DFT results

r2SCAN meta-GGA predicts that Pa<sub>14</sub>Ni<sub>8</sub>Cu<sub>42</sub>Al in P-6 has a cell volume per atom of 14.8 Å³/atom.

DFT (PBE) predicts that Y<sub>2</sub>RuIn in P4/mmm has a cell volume per atom of 23.5 Å³/atom.